N3≡Ga• dangling bond near the Al₂O₃/Al₀.₂₅Ga₀.₇₅N(0001) interface, 0.9 Å into the Al0.25Ga0.75N from interface 1, the Ga face, (0001), of Al0.25Ga0.75N against Al2O3, total charge 0, reaction: Ga-H + HF → Ga-F + H2 by r2SCAN (remark: one path at one site in one model; an end point may not be fully relaxed; the products have a lower arrangement; only H's modes are counted, with one too many at the saddle; not checked against measurements) -> zero-point energy of the transition state minus that of the reactant state, with hydrogen -0.052 eV, ZPE(TS) − ZPE(initial state), D isotope -0.037 eV, ΔE_ZPE,rev (H) 0.003 eV, zero-point energy correction to the reverse barrier for deuterium 0.002 eV, ΔE_ZPE (reaction, H) -0.055 eV, ZPE(final state) − ZPE(initial state), D isotope -0.039 eV
regular O atom near the interface of amorphous Al2O3 on ZnO(11-20), 1.3 Å into the amorphous Al2O3 from interface 2, total charge +1, reaction: O-H → H on another O, sought towards the channel's middle by r2SCAN (remark: one path at one site in one model; the reactants have a lower arrangement; only H's modes are counted; not checked against measurements) -> zero-point energy of the transition state minus that of the reactant state, with hydrogen -0.125 eV, ZPE(TS) − ZPE(initial state), D isotope -0.089 eV, ΔE_ZPE,rev (H) -0.142 eV, zero-point energy correction to the reverse barrier for deuterium -0.100 eV, ΔE_ZPE (reaction, H) 0.017 eV, ZPE(final state) − ZPE(initial state), D isotope 0.012 eV
SiO2 on Si(001), Si dangling bond (backed by three Si, a model of the Pb1 centre) near the interface, 0.6 Å into the Si from interface 2, total charge 0, reaction: Si-H + HF → Si-F + H2 by r2SCAN (remark: one path at one site in one model; the products have a lower arrangement; only H's modes are counted; not checked against measurements) -> zero-point energy of the transition state minus that of the reactant state, with hydrogen -0.123 eV, ZPE(TS) − ZPE(initial state), D isotope -0.087 eV, ΔE_ZPE,rev (H) 0.011 eV, zero-point energy correction to the reverse barrier for deuterium 0.008 eV, ΔE_ZPE (reaction, H) -0.134 eV, ZPE(final state) − ZPE(initial state), D isotope -0.095 eV
oxygen vacancy near the interface of nitridation-treated SiO₂ on the polar surfaces of 4H-SiC, 0.4 Å into the amorphous SiO2 from interface 1, the Si face, (0001), of 4H-SiC against nitrided SiO2, total charge 0, reaction: Si-Si + H2O → Si-OH + H-Si by r2SCAN (remark: one path at one site in one model; may include a change elsewhere in the stack; an end point may not be fully relaxed; only H's modes are counted, with one too many at the saddle; not checked against measurements) -> zero-point energy of the transition state minus that of the reactant state, with hydrogen -0.108 eV, ZPE(TS) − ZPE(initial state), D isotope -0.076 eV, ΔE_ZPE,rev (H) -0.028 eV, zero-point energy correction to the reverse barrier for deuterium -0.020 eV, ΔE_ZPE (reaction, H) -0.080 eV, ZPE(final state) − ZPE(initial state), D isotope -0.056 eV
a regular Hf-O bond near the interface of amorphous HfO2 on amorphous InGaZnO4, 2.3 Å into the amorphous HfO2 from interface 1, total charge 0, reaction: Hf-O + H2 → Hf-H + H-O by r2SCAN (remark: one path at one site in one model; only H's modes are counted; not checked against measurements) -> zero-point energy of the transition state minus that of the reactant state, with hydrogen -0.086 eV, ZPE(TS) − ZPE(initial state), D isotope -0.061 eV, ΔE_ZPE,rev (H) -0.126 eV, zero-point energy correction to the reverse barrier for deuterium -0.089 eV, ΔE_ZPE (reaction, H) 0.040 eV, ZPE(final state) − ZPE(initial state), D isotope 0.028 eV
N dangling bond (backed by two Si) near the interface of Si₃N₄ on the polar faces of Al₀.₂₅Ga₀.₇₅N, 3.3 Å into the amorphous Si3N4 from interface 1, the metal face, (0001), of Al0.25Ga0.75N against Si3N4, total charge 0, reaction: N-H + H′2 → N-H′ + HH′ by r2SCAN (remark: one path at one site in one model; only H's modes are counted; not checked against measurements) -> zero-point energy of the transition state minus that of the reactant state, with hydrogen 0.004 eV, ZPE(TS) − ZPE(initial state), D isotope 0.003 eV, ΔE_ZPE,rev (H) 0.005 eV, zero-point energy correction to the reverse barrier for deuterium 0.003 eV, ΔE_ZPE (reaction, H) -0.001 eV, ZPE(final state) − ZPE(initial state), D isotope -0.001 eV
an N dangling bond (backed by two Si and one Ga) near the interface of Si3N4 on the polar faces of GaN, 1.3 Å into the amorphous Si3N4 from interface 1, the Ga face, (0001), of GaN against Si3N4, total charge +1, reaction: N-H + H on an anion → bare N + H2 by r2SCAN (remark: one path at one site in one model; more than one step, with one saddle converged; a lower spin state wasn't relaxed; no saddle lies above both ends; only H's modes are counted, with one too many at the saddle; not checked against measurements) -> zero-point energy of the transition state minus that of the reactant state, with hydrogen -0.240 eV, ZPE(TS) − ZPE(initial state), D isotope -0.170 eV, ΔE_ZPE,rev (H) -0.042 eV, zero-point energy correction to the reverse barrier for deuterium -0.030 eV, ΔE_ZPE (reaction, H) -0.198 eV, ZPE(final state) − ZPE(initial state), D isotope -0.140 eV
an O vacancy near the interface of amorphous HfO2 on amorphous In3GaZn2O8, 0.5 Å into the amorphous In3GaZn2O8 from interface 1, total charge +1, reaction: H in the O vacancy → the vacancy + H on a nearby anion by r2SCAN (remark: one path at one site in one model; the products have a lower arrangement; only H's modes are counted; not checked against measurements) -> zero-point energy of the transition state minus that of the reactant state, with hydrogen -0.065 eV, ZPE(TS) − ZPE(initial state), D isotope -0.046 eV, ΔE_ZPE,rev (H) -0.165 eV, zero-point energy correction to the reverse barrier for deuterium -0.117 eV, ΔE_ZPE (reaction, H) 0.101 eV, ZPE(final state) − ZPE(initial state), D isotope 0.071 eV
S vacancy near the interface of amorphous SiO₂ on monolayer MoS₂, 1.5 Å into the monolayer MoS2 from interface 1, total charge +2, reaction: H in the S vacancy + H on a nearby anion → the vacancy + H2 by r2SCAN+rVV10 (remark: one path at one site in one model; the H2 is bound to the site; only H's modes are counted; not checked against measurements) -> zero-point energy of the transition state minus that of the reactant state, with hydrogen -0.067 eV, ZPE(TS) − ZPE(initial state), D isotope -0.047 eV, ΔE_ZPE,rev (H) -0.100 eV, zero-point energy correction to the reverse barrier for deuterium -0.071 eV, ΔE_ZPE (reaction, H) 0.033 eV, ZPE(final state) − ZPE(initial state), D isotope 0.023 eV
host-network oxygen near the interface of a-InGaZnO₄ covered by a-SiO₂, 6.4 Å into the amorphous InGaZnO4 from interface 1, total charge +1, reaction: O-H → H on another O, sought towards the channel's middle by r2SCAN (remark: one path at one site in one model; the start is hardly a minimum; only H's modes are counted; not checked against measurements) -> zero-point energy of the transition state minus that of the reactant state, with hydrogen -0.108 eV, ZPE(TS) − ZPE(initial state), D isotope -0.077 eV, ΔE_ZPE,rev (H) -0.143 eV, zero-point energy correction to the reverse barrier for deuterium -0.101 eV, ΔE_ZPE (reaction, H) 0.034 eV, ZPE(final state) − ZPE(initial state), D isotope 0.024 eV
•N=Si2 center near the interface of Si₃N₄ on Si(001), 1.6 Å into the amorphous Si3N4 from interface 1, total charge 0, reaction: N• + H2 → N-H + H by r2SCAN (remark: one path at one site in one model; the bonds that change differ from those named; only H's modes are counted; not checked against measurements) -> zero-point energy of the transition state minus that of the reactant state, with hydrogen -0.134 eV, ZPE(TS) − ZPE(initial state), D isotope -0.095 eV, ΔE_ZPE,rev (H) -0.099 eV, zero-point energy correction to the reverse barrier for deuterium -0.070 eV, ΔE_ZPE (reaction, H) -0.035 eV, ZPE(final state) − ZPE(initial state), D isotope -0.025 eV
an O vacancy near the interface of amorphous HfO2 on amorphous InGaZn4O7, 6.7 Å into the amorphous InGaZn4O7 from interface 1, total charge +1, reaction: H in the O vacancy → the vacancy + H on a nearby anion by r2SCAN (remark: one path at one site in one model; the products have a lower arrangement; only H's modes are counted; not checked against measurements) -> zero-point energy of the transition state minus that of the reactant state, with hydrogen -0.081 eV, ZPE(TS) − ZPE(initial state), D isotope -0.058 eV, ΔE_ZPE,rev (H) -0.170 eV, zero-point energy correction to the reverse barrier for deuterium -0.120 eV, ΔE_ZPE (reaction, H) 0.089 eV, ZPE(final state) − ZPE(initial state), D isotope 0.063 eV